Simulation summary

We ran revTPSS on CdSnPAs [I2$_1$2$_1$2$_1$, orthorhombic] (remark: doubtful: it includes the strain energy of another functional's geometry) and found that its formation energy is -0.07 eV/atom. When Ir6Al2B [Fm-3m] is calculated with hybrid DFT (HSE06) (remark: doubtful: it includes the strain energy of another functional's geometry), the formation energy is -0.55 eV/atom. We ran DFT-LDA on Al2PBi [Pmc21] (remark: doubtful: it includes the strain energy of another functional's geometry) and found that its formation energy is -0.21 eV/atom. When GaIn$_6$Sb$_2$As$_5$ [R3m, rhombohedral] is calculated with DFT (PBEsol), the formation energy is -0.13 eV/atom. When H4SnNI3 [R3] is calculated with rVV10 (remark: doubtful: it includes the strain energy of another functional's geometry), the formation energy is -0.59 eV/atom. We ran DFT (r2SCAN) on BeCuGaSe3 [Cm] and found that its formation energy is -0.67 eV/atom. We ran PET-MAD-S 1.6 (machine-learned potential) on Mg2Y2HgAu3 [I4mm] and found that its formation energy is -0.66 eV/atom. We ran PET-OMAD-S (machine-learned potential) on Hg$_4$Cu$_4$As$_3$P [I4mm, tetragonal] and found that its formation energy is 0.12 eV/atom. When TaTi2C3 [P4/nmm] is calculated with PET-OMat-S (machine-learned potential), the formation energy is -0.83 eV/atom. When BiSeBr [R3m] is calculated with SOGGA (remark: doubtful: it includes the strain energy of another functional's geometry), the formation energy is -0.60 eV/atom. When tetragonal magnesium iron nickel carbide (MgFeNi2C) [P4/mmm] is calculated with DFT (PBEsol), the formation energy is -0.13 eV/atom. When BaS$_2$O$_6$ [R3, rhombohedral] is calculated with DFT-LDA, the formation energy is -1.99 eV/atom.